Computed values

We ran PBE+D3 on SiO2 in Ima2 (+1% biaxial strain parallel to (001)) and found that its E(ε) − E(0) is 0.992 meV/atom and its average in-plane normal stress (+ tensile, − compressive) is 1.223 GPa.

We ran SevenNet-l3i5 (machine-learned potential) on LuTiSeO6 in P312 and found that its cell volume per atom is 11.9 Å³ per atom.